Computed values

Task: estimate the rev-vdW-DF2//r2SCAN+rVV10 result for the removal of one surface atom as SiH(g) on initially bare Si(111), with adatoms and rest atoms (2×2), after adsorbing 3.9 H per nm² (1.53 nm² cell) (remark: not checked against measurements; an upper bound).
Answer: energy of removal at the most favourable site found, using surface ligands where any are needed 4.79 eV